Computed values

## (110)-oriented BaTiO3/BaZrO3 perovskite superlattice, 1 and 1 cation planes in turn, stress-free
GGA-PBEsol results
remark: not checked against measurements
relative energy ΔE referenced to 0.5 perovskite BaTiO3 and 0.5 perovskite BaZrO3: 5.7 meV per formula unit